Simulation summary

At the DFT-HSE06 level, interstitial Ge in diamond cubic Si [Fd-3m] (in its lowest form at each charge) shows an isotropic principal value of the elastic dipole (positive if it expands the crystal) (charge +2, Fermi level at the valence band top) of 10.1 eV.